Calculated properties

aqueous cleavage of the Si-B bond of SiH2(OH)-BH3⁻ (a cluster model of boron-doped silicon) by HF2⁻, 3 extra explicit H2O, [etchant] = 1 M, direct route, no adduct / r²SCAN-D4/SMD//B3LYP-D4 (remark: this method missed its lab check; continuum solvation is poor at so high a charge) / Gibbs energy barrier at 25 °C (largest rise from the reactants or any minimum reached first): 95.6 kJ/mol / log10 of the Eyring rate per bond in s⁻¹ (25 °C, 1 mol/L of etchant): -4.0